Simulation summary

We ran HSE06-D3(BJ)//r2SCAN+rVV10 on the reaction Hf(acnac)* + Cl* + Hacnac(g) → Hf(acnac)2* + HCl(g) (acnac = 4-iminopent-2-en-2-olate) at a top Hf atom (originally bonded to 4 O and 3 Cl) on chlorinated monoclinic HfO2(-111), with 9.2 Cl per nm² (1.31 nm² cell) (remark: not checked against measurements; includes the strain of a crowded layer; may include a rearrangement of the surface) and found that its energy of reaction for ligand uptake is -0.27 eV.
When the aqueous cleavage of the Si-Si bond of SiH3-SiH3 (a cluster model of silicon) by OH⁻ (2 further explicit waters, etchant at 1 mol/L, associative path) is calculated with r2SCAN-D4/SMD//B3LYP-D4 (remark: this method missed its lab check; the change with temperature is unreliable), the log₁₀(k_TST/s⁻¹) per bond (80 °C, [etchant] = 1 M) is 6.0.
When InAlP2 (P-4m2) with 3.12% of the P sites occupied by O (6.8×10²⁰ cm⁻³) (ordered alloy, periodic array of neutral dopants, at the undoped r2SCAN lattice, site symmetry mm2) is calculated with r2SCAN (remark: not checked against measurements), the average first-shell distance around oxygen is 2.333 Å, the minimum nearest-neighbour distance of O is 1.796 Å, the d_max(O–NN) is 2.870 Å, the off-centre displacement of oxygen is 0.66 Å, the total magnetic moment per dopant is 1 μB and the mean NN distance dNN of the replaced atom (undoped host) is 2.463 Å.
When HF adsorbed on Si-terminated PtSi(011) (axes b < a < c) precovered with 5.7 F per nm² (surface cell area 1.58 nm²) is calculated with RPBE//rev-vdW-DF2 (remark: the same calculation in rev-vdW-DF2 missed its lab check on clean surfaces; the surface itself rearranges; the layer rearranges into a lower form than its reference), the adsorbate binding energy (negative = attractive) is 0.02 eV and the change in E_ads with respect to the pristine surface (positive = less strongly bound) is 0.06 eV.
When the etch step (*O)2SiF2 + HF(g) + NH3(g) → (*O)SiF3 + *OH + NH3(g) (HF breaking the Si-O back bond, with NH3 as the proton's relay) on hydroxylated low-quartz SiO2(0001) with 9.7 geminal Si-OH per nm² (1.44 nm² surface cell) is calculated with r2SCAN+rVV10 (remark: not checked against measurements; a better way to the gas may need less), the reaction energy of the product desorption step is 0.66 eV.
We ran r2SCAN on HSE06 geometries on a lead dopant on a zirconium site in monoclinic ZrO2 (charge -1, spin 1/2, about C1 symmetry, nucleus: O with 3 Zr at 2.13 to 2.21 Å and 1 Pb at 2.31 Å, 2.31 Å from the atom with the most spin) (remark: this charge is never the stable one; in a test radical the isotropic part was over 25% off the all-electron value) and found that its ¹⁷O hyperfine coupling (Axx + Ayy + Azz)/3 is -70.7 MHz and its anisotropic ¹⁷O hyperfine coupling constant b (A∥ = a + 2b) is -16.5 MHz.
We ran PBEsol (partly with r2SCAN force constants) + T-matrix on P on N's site in β-Si3N4 (P63/m) (6h N site, neutral, P relaxed off the site) (remark: not checked against measurements; this method makes the pure crystal's conductivity far too high) and found that its ν_res, lowest resonant scattering frequency of phonons, sharp or broad, from phase shifts is 4.7 THz.
When aqueous [Zn(C6H8N3O2)(H2O)3]⁺ (octahedral, singlet, ligand bound by 1 amine N, 1 carboxyl O and 1 ring N, protonated at ring N; ligand, in any protonation state: L-histidinate) is calculated with B3LYP-D4/C-PCM with no outer waters, the harmonic wavenumber of the highest-frequency mode is 3830 1/cm.
When a Zn atom (bonded to 4 O; 2.68 Å from the defect) at interstitial H (charge -1; as H on metal; nearest metals In at 1.8 Å, In at 1.9 Å, Zn at 2.7 Å, Zn at 3.4 Å and In at 3.4 Å) in amorphous indium gallium zinc oxide with an atomic ratio of In:Ga:Zn = 5:1:3 is calculated with r2SCAN (remark: not checked against measurements; a learned potential made the glass; usually not the lowest form at this charge; includes a lasting rearrangement of the glass; without the cell's charged background, about 0.2 eV higher per unit of positive charge; with the core hole its sign may differ), the initial-state zinc 1s core-electron binding energy minus its mean value in the film without defects is 0.01 eV and the initial-state Zn 1s core-level binding energy shift relative to the same atom in the defect-free structure is -0.17 eV.
When an N vacancy with added H near the interface of SiO2 on the polar faces of GaN (1.3 Å into the GaN from interface 1, the Ga face, (0001), of GaN against SiO2) is calculated with HSE06 (remark: one site in one model; one charge is only metastable; the passivant doesn't stay bonded at the defect; includes a wider rearrangement of the stack; this method missed its lab check), the ε(-1/-2) − E_VBM, GaN is 3.33 eV.
When He bound to the N vacancy in TiAlN2 (I4_1/amd) is calculated with r2SCAN+rVV10 on rescaled r2SCAN geometries (remark: not checked against measurements), the log₁₀(N_vac/N_host) for a trapped He fraction of 0.5 at T = 100 °C is -20.6, the log₁₀(N_vac/N_host) for a trapped He fraction of 0.5 at T = 400 °C is -11.6 and the log₁₀(N_vac/N_host) for a trapped He fraction of 0.5 at T = 800 °C is -7.5.
We ran rev-vdW-DF2 on r2SCAN+rVV10 geometries on one B atom on a free-standing trigonal-prismatic (1H) MoS2 monolayer with one missing S in each face at the closest possible spacing (remark: r2SCAN+rVV10 missed the one such barrier measured; bonds of the sheet break open; only between two bound sites, not for getting free; leaving the opening costs more; partly strain, at r2SCAN+rVV10's lattice constant) and found that its energy barrier from its landing spot through the sheet to the opposite side is 0.69 eV.